According to SevenNet-l3i5+D3(BJ) (machine-learned potential), BaAgCuSe2 in Cmme has a mean atomic volume of 23.7 Å^3/atom.
At the SevenNet-l3i5 (machine-learned potential) level, IrTi7 in Fm-3m shows a mean atomic volume of 16.7 Å^3/atom.